With r2SCAN-L, we obtain for PdAuIn2 in P4/mmm (pressure: 10 GPa) a V/N of 17.7 A^3/atom.
With r2SCAN+rVV10, we obtain for InMoO4F in C2/m (+3% uniaxial deformation along [001]) (remark: doubtful: it relaxed to a cell whose proportions differ from the given one's by over 8%) a V/N of 16.3 A^3/atom.